At the r²SCAN level, the (001) surface of stannite Cu2MnSnSe4 (space group I-42m) (ending in half a plane of Cu over 2 Se, pattern: 2 of 2 that end so) shows a tensile surface stress averaged over directions of 0.0 N/m.